Calculated properties

Compound, System, Method, Remark, "Energy of the initial state relative to the neutral dangling bond alone, H2 in the gas and a hole at the valence edge of 4H-SiC [eV]", "Energy of the transition state relative to the neutral dangling bond alone, H2 in the gas and a hole at the valence edge of 4H-SiC [eV]", "Energy of the final state relative to the neutral dangling bond alone, H2 in the gas and a hole at the valence edge of 4H-SiC [eV]"
•Si≡C3 defect near the SiO2/4H-SiC(11-20) interface, "0.8 Å into the 4H-SiC from interface 1, total charge +1, reaction: Si-H + H on an anion → bare Si + H2", HISS, one path at one site in one model; the H2 is bound to the site; the same calculation in HSE06 missed its lab check, -3.03, -1.99, -2.13